Relaxed structures from a DFT study of interstitial H at the In core of the perfect 60° dislocation in InP (F-43m)

They can include metastable forms and reference structures, such as a clean host or a free molecule. Learned potentials proposed many of the starting structures, and made any amorphous part.

The defect in the dipole's cell (HIn288P288, charge +1), relaxed in r2SCAN:
577
Lattice="19.6787 -20.5315 -0.9592 23.5939 20.5315 0.4259 0 0 16.707" pbc="T T T"
P 23.939 -3.849 -0.067
In 19.053 -2.978 -0.069
In 26.346 -2.986 -0.062
P 16.714 -3.885 0.04
P 21.711 -7.259 0.125
In 24.112 -6.41 0.094
P 31.574 -3.573 0.08
P 21.517 -17.534 0.214
In 23.974 -16.663 0.207
P 24.136 -14.095 0.227
In 26.581 -13.272 0.232
P 26.639 -10.681 0.195
In 21.775 -9.82 0.204
In 29.072 -9.83 0.225
P 29.083 -7.21 0.151
In 16.909 -6.421 0.209
In 31.486 -6.227 0.221
P 11.42 -0.632 0.243
In 16.812 -16.677 0.273
P 16.95 -14.124 0.341
In 19.345 -13.242 0.266
P 19.378 -10.686 0.264
In 14.625 -9.844 0.401
P 14.553 -7.317 0.412
In 34.21 -2.878 0.412
P 12.246 -10.707 0.539
In 12.062 -3.085 0.46
In 9.826 -6.615 0.646
P 42.142 -0.465 0.59
In 37.478 0.445 0.617
P 35 -0.405 0.697
P 7.41 -7.327 0.77
P 9.802 -4.128 0.806
P 38.004 2.962 0.773
In 5.355 -2.934 0.935
In 33.447 4.081 0.948
In 35.86 7.311 0.894
P 33.441 6.583 1.006
P 6.037 -0.45 1.145
In 1.322 0.466 1.11
P 31.092 3.187 1.066
In 31.017 10.691 1.11
In 8.569 0.377 1.169
P 9.211 2.89 1.197
In 28.659 7.361 1.177
P 28.618 9.882 1.21
In 11.793 3.584 1.278
P 11.774 6.233 1.26
P 26.309 6.433 1.305
In 14.192 7.169 1.332
P 14.226 9.785 1.294
P 21.484 9.811 1.344
In 16.655 10.666 1.328
In 23.882 10.696 1.309
P 16.723 13.256 1.331
P 23.949 13.251 1.35
In 26.344 14.154 1.301
P 16.856 2.947 1.441
In 26.441 3.892 1.359
P 19.115 6.385 1.382
In 21.517 7.25 1.369
In 19.176 14.092 1.372
P 19.405 16.654 1.442
P 26.541 16.701 1.398
In 21.866 17.549 1.442
P 14.922 -0.564 1.461
P 24.106 2.961 1.465
In 19.261 3.818 1.469
In 17.262 0.395 1.627
P 22.16 -0.465 1.717
P 29.324 -0.415 1.707
In 24.52 0.428 1.704
P 20.285 -3.853 2.039
In 22.664 -2.99 1.996
In 31.422 0.867 2.03
P 27.679 -3.806 2.062
In 15.502 -3.011 2.11
In 30.113 -2.89 2.113
P 25.371 -7.249 2.193
In 20.486 -6.403 2.207
In 27.786 -6.383 2.22
In 20.357 -16.66 2.308
P 20.523 -14.102 2.348
In 22.939 -13.237 2.316
P 22.99 -10.67 2.292
P 30.278 -10.736 2.323
In 25.409 -9.825 2.277
P 18.11 -7.278 2.297
P 32.73 -7.165 2.31
P 17.936 -17.568 2.352
In 15.807 -13.232 2.44
In 18.189 -9.824 2.356
P 15.808 -10.695 2.478
In 13.363 -6.479 2.515
In 35.202 -6.384 2.457
P 13.222 -3.96 2.526
P 35.39 -3.806 2.505
In 11.051 -9.905 2.643
In 37.913 -2.987 2.57
P 11.016 -7.399 2.716
P 38.563 -0.482 2.7
In 41.019 0.435 2.682
In 34.048 0.691 2.83
In 6.284 -6.439 2.876
In 8.774 -3.176 2.923
In 36.952 3.927 2.874
P 6.372 -3.906 3.005
P 34.558 3.17 3.01
P 37.013 6.452 2.966
In 32.259 7.384 3.11
P 2.446 -0.428 3.195
In 4.916 0.46 3.229
In 29.916 4.055 3.166
P 32.219 9.894 3.182
P 9.525 -0.735 3.288
P 5.478 2.991 3.253
In 7.989 3.788 3.28
P 8.104 6.375 3.284
P 29.869 6.561 3.25
In 10.569 7.169 3.333
In 12.999 10.736 3.341
In 27.444 10.731 3.31
In 13.556 0.245 3.424
P 13.139 2.829 3.388
P 27.645 3.016 3.446
P 15.457 6.353 3.434
In 25.109 7.29 3.396
P 17.863 9.807 3.424
P 25.065 9.837 3.39
In 20.284 10.664 3.434
P 27.479 13.267 3.376
In 22.779 14.114 3.446
In 15.555 3.765 3.501
In 22.891 3.842 3.54
P 22.734 6.396 3.459
In 17.875 7.228 3.462
P 20.361 13.23 3.457
P 23.008 16.67 3.523
In 25.431 17.59 3.498
P 20.515 2.964 3.575
P 18.542 -0.464 3.757
P 25.759 -0.469 3.826
In 20.911 0.421 3.769
In 28.073 0.505 3.755
P 23.933 -3.85 4.111
In 19.053 -2.979 4.107
In 26.338 -2.986 4.113
P 16.714 -3.885 4.216
P 21.711 -7.26 4.301
P 29.092 -7.195 4.314
In 24.111 -6.41 4.268
P 31.576 -3.566 4.258
P 21.516 -17.534 4.39
In 16.81 -16.677 4.449
In 23.975 -16.662 4.383
P 24.138 -14.093 4.403
In 26.583 -13.266 4.407
In 19.346 -13.242 4.442
P 19.379 -10.687 4.44
P 26.642 -10.676 4.37
In 21.777 -9.82 4.378
In 29.073 -9.812 4.395
In 16.908 -6.422 4.386
In 31.515 -6.223 4.373
P 11.421 -0.631 4.421
P 16.95 -14.125 4.517
In 14.624 -9.845 4.578
P 14.552 -7.317 4.589
In 12.062 -3.084 4.636
In 34.205 -2.881 4.585
P 12.245 -10.708 4.715
In 9.827 -6.614 4.822
P 42.138 -0.464 4.763
In 37.474 0.443 4.795
P 7.41 -7.326 4.946
P 34.998 -0.408 4.876
P 38.003 2.961 4.949
P 9.803 -4.127 4.983
In 5.356 -2.933 5.112
In 33.45 4.075 5.119
In 35.86 7.31 5.069
P 31.092 3.19 5.243
P 33.442 6.578 5.181
P 6.039 -0.449 5.321
In 8.571 0.38 5.345
In 1.319 0.466 5.285
In 31.016 10.692 5.285
P 9.213 2.894 5.372
P 11.775 6.244 5.432
In 28.659 7.361 5.351
P 14.208 9.821 5.438
P 28.618 9.883 5.385
In 11.795 3.592 5.453
In 26.441 3.892 5.523
P 26.309 6.433 5.477
In 14.186 7.198 5.498
In 21.519 7.25 5.546
P 21.486 9.811 5.52
In 16.644 10.671 5.504
In 23.883 10.696 5.486
P 16.721 13.257 5.508
P 23.948 13.251 5.526
In 19.171 14.094 5.547
In 26.343 14.153 5.477
P 14.924 -0.564 5.638
P 16.86 2.944 5.618
P 24.106 2.962 5.639
In 19.262 3.82 5.646
P 19.116 6.387 5.558
P 19.4 16.657 5.613
P 26.542 16.701 5.574
In 21.861 17.549 5.617
In 17.264 0.394 5.804
P 22.158 -0.465 5.892
P 29.319 -0.412 5.88
In 24.517 0.43 5.876
P 20.283 -3.854 6.217
P 27.676 -3.803 6.238
In 22.66 -2.99 6.173
In 31.421 0.867 6.196
In 15.503 -3.011 6.286
In 30.111 -2.889 6.273
In 25.41 -9.825 6.448
P 25.37 -7.249 6.368
In 20.487 -6.403 6.383
In 27.785 -6.381 6.372
P 17.937 -17.568 6.529
In 20.357 -16.66 6.483
P 20.524 -14.102 6.524
In 22.94 -13.236 6.491
P 22.991 -10.67 6.468
P 30.278 -10.734 6.493
In 18.19 -9.823 6.532
P 18.111 -7.278 6.474
P 32.727 -7.16 6.491
In 15.808 -13.231 6.615
In 35.201 -6.383 6.632
P 15.808 -10.695 6.654
In 13.363 -6.478 6.691
P 13.223 -3.959 6.703
P 35.39 -3.805 6.681
In 37.913 -2.986 6.744
In 11.052 -9.903 6.819
P 11.016 -7.397 6.892
P 38.564 -0.482 6.876
In 41.02 0.436 6.857
In 34.045 0.693 7.005
In 36.953 3.928 7.049
In 6.285 -6.438 7.053
In 8.774 -3.176 7.099
P 37.014 6.453 7.142
P 6.372 -3.905 7.181
P 34.558 3.172 7.186
In 29.917 4.063 7.339
In 32.26 7.388 7.282
P 2.446 -0.428 7.369
In 4.917 0.461 7.404
P 5.479 2.991 7.428
P 29.869 6.568 7.426
P 32.219 9.897 7.357
P 9.526 -0.735 7.464
In 7.989 3.789 7.455
P 8.104 6.376 7.459
In 10.569 7.171 7.506
In 12.998 10.741 7.504
In 27.445 10.731 7.486
In 13.556 0.246 7.599
P 13.139 2.83 7.561
P 27.641 3.039 7.618
P 15.456 6.356 7.596
P 22.735 6.396 7.636
In 17.875 7.229 7.637
In 25.112 7.287 7.572
P 17.862 9.809 7.595
P 25.067 9.835 7.567
In 20.283 10.665 7.608
P 20.359 13.231 7.631
P 27.48 13.267 7.552
In 22.778 14.114 7.621
In 15.554 3.767 7.672
In 22.894 3.842 7.716
P 23.008 16.67 7.697
In 25.431 17.59 7.673
P 20.517 2.965 7.752
P 18.544 -0.463 7.936
In 20.913 0.422 7.946
In 28.052 0.535 7.902
P 25.753 -0.466 7.999
P 23.932 -3.849 8.289
In 19.053 -2.978 8.285
In 26.334 -2.983 8.283
In 24.113 -6.409 8.442
P 16.714 -3.884 8.393
P 31.573 -3.559 8.435
P 26.64 -10.679 8.545
P 21.713 -7.259 8.479
P 29.083 -7.206 8.477
In 31.482 -6.215 8.532
P 21.517 -17.534 8.566
In 16.812 -16.676 8.626
In 23.975 -16.663 8.559
P 24.136 -14.094 8.579
In 26.581 -13.27 8.583
In 19.346 -13.241 8.618
P 19.379 -10.686 8.616
In 21.776 -9.82 8.553
In 29.073 -9.827 8.566
In 16.91 -6.42 8.563
P 11.421 -0.63 8.598
P 16.951 -14.123 8.693
In 14.627 -9.842 8.754
P 14.554 -7.315 8.766
In 12.062 -3.083 8.813
In 34.211 -2.874 8.758
P 12.248 -10.703 8.891
P 42.143 -0.465 8.937
In 9.827 -6.613 8.999
In 37.481 0.446 8.971
P 7.41 -7.326 9.123
P 35.002 -0.403 9.052
P 38.004 2.964 9.125
P 9.803 -4.127 9.159
In 35.864 7.316 9.244
In 5.355 -2.934 9.288
In 33.454 4.093 9.29
P 31.095 3.216 9.421
P 33.444 6.594 9.355
P 6.037 -0.45 9.497
In 8.57 0.377 9.52
In 1.323 0.466 9.46
P 9.212 2.891 9.547
In 28.66 7.363 9.528
In 31.017 10.692 9.462
In 11.794 3.586 9.627
P 11.774 6.237 9.605
P 14.223 9.797 9.586
P 28.619 9.884 9.562
In 26.442 3.892 9.708
P 19.116 6.385 9.733
P 26.311 6.433 9.657
In 14.191 7.176 9.667
In 21.519 7.25 9.722
P 21.485 9.811 9.695
In 16.653 10.67 9.68
In 23.883 10.695 9.662
P 16.718 13.259 9.687
P 23.949 13.25 9.7
In 19.173 14.093 9.722
In 26.344 14.153 9.653
P 14.924 -0.563 9.814
P 16.858 2.947 9.793
P 24.107 2.964 9.818
In 19.262 3.819 9.822
P 19.406 16.655 9.784
P 26.542 16.701 9.75
In 21.866 17.549 9.792
P 29.294 -0.326 10.038
In 17.263 0.396 9.98
P 22.162 -0.463 10.07
In 24.521 0.433 10.055
P 20.284 -3.852 10.394
P 27.683 -3.793 10.415
In 22.661 -2.988 10.351
In 30.065 -2.765 10.365
In 31.426 0.899 10.375
P 25.375 -7.245 10.547
In 27.788 -6.375 10.522
In 15.502 -3.01 10.463
P 22.989 -10.669 10.644
In 25.406 -9.824 10.619
P 32.754 -7.212 10.618
In 20.489 -6.402 10.56
P 17.939 -17.566 10.705
In 20.359 -16.659 10.659
P 20.523 -14.101 10.7
In 22.939 -13.237 10.666
P 30.274 -10.751 10.669
In 18.192 -9.822 10.709
P 18.113 -7.276 10.651
In 15.81 -13.228 10.792
P 15.81 -10.692 10.831
In 35.229 -6.385 10.829
In 13.363 -6.477 10.868
P 13.222 -3.958 10.88
P 35.399 -3.803 10.854
In 37.931 -2.988 10.917
In 11.052 -9.902 10.996
P 38.576 -0.481 11.049
In 41.029 0.436 11.031
P 11.016 -7.397 11.069
In 6.285 -6.439 11.23
In 34.056 0.716 11.169
In 36.956 3.936 11.224
In 8.774 -3.177 11.276
P 37.016 6.459 11.319
P 6.371 -3.906 11.358
P 34.559 3.192 11.358
P 2.445 -0.429 11.546
In 29.915 4.07 11.524
In 32.261 7.39 11.462
P 32.22 9.898 11.535
P 9.525 -0.735 11.641
In 4.915 0.458 11.581
P 5.476 2.988 11.605
In 7.987 3.781 11.631
P 8.1 6.368 11.635
P 29.869 6.574 11.606
P 13.138 2.829 11.738
In 10.567 7.152 11.682
In 25.111 7.288 11.75
P 25.066 9.835 11.744
In 13.021 10.658 11.658
In 27.445 10.732 11.664
P 27.479 13.267 11.729
In 13.556 0.244 11.776
P 27.643 3.036 11.806
In 15.553 3.765 11.85
P 15.454 6.355 11.775
P 22.735 6.397 11.813
In 17.875 7.223 11.812
P 17.863 9.803 11.771
In 20.285 10.663 11.786
P 20.364 13.229 11.805
In 22.782 14.114 11.796
In 25.431 17.59 11.85
P 20.516 2.965 11.929
In 22.893 3.842 11.895
P 23.008 16.67 11.874
P 18.544 -0.462 12.112
In 20.913 0.423 12.124
In 28.058 0.531 12.122
P 25.756 -0.465 12.182
H 31.734 -4.474 12.429
P 23.936 -3.846 12.466
In 19.053 -2.977 12.462
In 26.338 -2.979 12.465
In 24.114 -6.405 12.622
P 16.714 -3.884 12.57
P 31.619 -3.053 12.566
P 21.512 -17.537 12.743
In 23.97 -16.671 12.736
P 26.602 -10.71 12.724
In 21.778 -9.817 12.732
P 21.715 -7.257 12.655
P 28.998 -7.278 12.673
In 16.909 -6.42 12.739
In 16.822 -16.667 12.803
P 24.125 -14.105 12.756
In 26.569 -13.296 12.761
In 19.35 -13.238 12.795
P 19.382 -10.683 12.794
In 29.031 -9.914 12.751
In 31.491 -6.921 12.768
P 11.42 -0.63 12.774
P 16.955 -14.117 12.871
In 14.626 -9.843 12.931
P 14.553 -7.316 12.943
In 34.344 -2.763 12.938
In 12.062 -3.084 12.99
P 12.247 -10.705 13.069
P 42.14 -0.464 13.117
In 37.522 0.473 13.148
In 9.827 -6.614 13.176
P 35.046 -0.317 13.23
P 7.41 -7.326 13.3
P 9.802 -4.127 13.336
P 38.014 2.985 13.302
In 35.862 7.314 13.423
In 5.355 -2.935 13.465
In 33.45 4.085 13.473
P 33.443 6.587 13.534
In 1.32 0.464 13.638
P 31.092 3.2 13.598
In 31.017 10.692 13.64
P 6.037 -0.45 13.675
In 8.569 0.376 13.698
P 9.211 2.889 13.726
In 28.659 7.364 13.709
P 28.618 9.885 13.74
In 11.793 3.583 13.806
P 11.773 6.234 13.785
P 26.31 6.435 13.836
P 14.212 9.799 13.79
In 23.883 10.695 13.839
In 26.344 14.153 13.83
In 26.44 3.895 13.89
P 19.115 6.385 13.911
In 14.189 7.176 13.85
In 21.518 7.249 13.899
P 21.486 9.811 13.873
In 16.651 10.65 13.857
P 16.742 13.239 13.861
P 23.948 13.251 13.878
In 19.191 14.094 13.9
P 26.541 16.701 13.928
P 14.923 -0.564 13.991
P 16.857 2.947 13.97
P 24.106 2.963 13.996
In 19.261 3.819 13.999
P 19.404 16.657 13.967
In 21.867 17.549 13.971
P 22.161 -0.464 14.248
In 17.262 0.395 14.157
In 24.52 0.432 14.238
P 29.306 -0.377 14.255
In 22.662 -2.988 14.529
P 20.285 -3.852 14.57
P 27.69 -3.81 14.583
In 15.502 -3.01 14.64
In 31.424 0.881 14.55
P 25.37 -7.25 14.723
In 20.488 -6.402 14.737
In 30.092 -2.835 14.685
In 20.359 -16.66 14.839
In 22.938 -13.238 14.847
P 22.987 -10.671 14.823
In 25.404 -9.827 14.814
P 18.112 -7.277 14.827
In 27.783 -6.387 14.779
P 17.939 -17.567 14.883
P 20.522 -14.102 14.879
P 30.272 -10.758 14.857
In 18.191 -9.822 14.886
P 32.765 -7.25 14.922
In 15.809 -13.229 14.97
P 15.809 -10.693 15.008
In 13.363 -6.478 15.045
In 35.239 -6.386 14.972
P 35.397 -3.802 15.037
P 13.222 -3.959 15.056
In 37.929 -2.986 15.105
In 11.052 -9.904 15.174
P 11.016 -7.398 15.246
P 38.575 -0.48 15.233
In 41.029 0.436 15.215
In 6.284 -6.439 15.407
In 34.047 0.711 15.371
In 36.954 3.933 15.408
P 6.371 -3.906 15.535
In 8.773 -3.177 15.453
P 34.557 3.187 15.543
P 37.015 6.457 15.497
In 32.26 7.386 15.64
P 2.444 -0.429 15.724
In 29.916 4.062 15.701
P 32.219 9.895 15.712
P 9.524 -0.736 15.818
In 4.915 0.457 15.759
P 5.476 2.987 15.783
In 7.986 3.779 15.811
P 8.099 6.365 15.815
P 29.869 6.567 15.782
In 27.444 10.732 15.842
P 13.137 2.828 15.917
In 10.566 7.147 15.866
In 25.11 7.288 15.928
P 25.065 9.836 15.921
In 13.023 10.635 15.904
P 27.479 13.267 15.907
In 13.556 0.244 15.954
P 27.642 3.032 15.984
In 15.553 3.765 16.028
P 15.453 6.354 15.957
P 22.734 6.396 15.99
In 17.874 7.222 15.992
P 17.863 9.802 15.952
In 20.285 10.663 15.962
P 20.364 13.229 15.988
In 22.782 14.114 15.976
In 25.431 17.59 16.028
P 20.515 2.965 16.106
In 22.892 3.842 16.073
P 23.008 16.67 16.052
P 18.543 -0.463 16.288
In 20.912 0.422 16.301
In 28.063 0.528 16.307
P 25.76 -0.47 16.359
